rev-vdW-DF2 run on Sn4S2Se5Te (P3m1) finished: reflectance at 589 nm = 40.53 %, refractive index at 589 nm = 3.528, extinction coefficient at 589 nm = 1.797, refractive index at 193 nm = 1.132, extinction coefficient at 193 nm = 2.283